First-principles data

HISS run on gallium on the silicon site near the interface of a-SiO2 on a-InGaZnO4, at a depth of 1.0 Å in amorphous SiO2 from interface 2, 4-fold coordinated by O (remark: one site in one model; a metastable level in HSE06; the same calculation in HSE06 missed its lab check) finished: (0/-1) charge transition level above the VBM of amorphous InGaZnO4 = 1.14 eV
HSE06 run on O_i near the a-Al2O3/a-InGaZnO4 interface, position 6.0 Å into a-InGaZnO4 from interface 2, 2 O nearest neighbours at charge +2, 1 Ga + 3 In + 1 Zn nearest neighbours at charge -2 (remark: one site in one model; a metastable level; includes a wider rearrangement of the stack; not converged with the cell's size; this method missed its lab check) finished: (+2/+1) charge transition level above the VBM of amorphous InGaZnO4 = 1.36 eV, E_C − E_t (+2/+1, a-InGaZnO4) = 1.27 eV, (+2/+1) charge transition level above the VBM of amorphous Al2O3 = 1.29 eV, E_C − E_t (+2/+1, a-Al2O3) = 4.15 eV, (-1/-2) charge transition level above the VBM of amorphous InGaZnO4 = 1.26 eV, E_C − E_t (-1/-2, a-InGaZnO4) = 1.36 eV
r²SCAN run on silicon on the hafnium site near the interface of a-HfO2 on a-InGaZnO4, d_int = 2.6 Å (in a-HfO2, from interface #1) (remark: one site in one model; includes a wider rearrangement of the stack; involves a charge at which the stack's own anions bond to each other; the same calculation in HSE06 missed its lab check) finished: (+2/0) charge transition level above the VBM of amorphous InGaZnO4 = 0.82 eV